[HSE03] Pd20AgAu3 (space group I4/mmm, No. 139): D(E) averaged from about 0.4 eV below to about 0.4 eV above E_F = 1.077 states/eV per atom
[HSE06] MnAgAl2 (space group P4/mmm, No. 123), neutral V_Mn defect, 32-atom cell: D(E) averaged from about 0.4 eV below to about 0.4 eV above E_F = 0.255 states/eV per atom, spin polarization near the Fermi level = -6.33 %, total spin magnetic moment of the cell = 22.27 μB, highest spin magnetic moment among all atomic sites = 3.639 μB